crystal  symmetry  theory  result
Rh2NiPtGe2  P-4m2  r²SCAN  density 11.05 g/cm³; mean distance to the nearest neighbour 2.443 Å; mean distance from Pt to its 4 nearest neighbours 2.485 Å; mean distance from Ni to its 4 nearest neighbours 2.422 Å
Al3Ga5N4P4  P1  HSE  density 4.180 g/cm³; mean distance to the nearest neighbour 2.039 Å; lattice constant a 6.030 Å; lattice constant b 6.996 Å; lattice constant c 7.023 Å; mean distance from Ga to its nearest neighbour 1.996 Å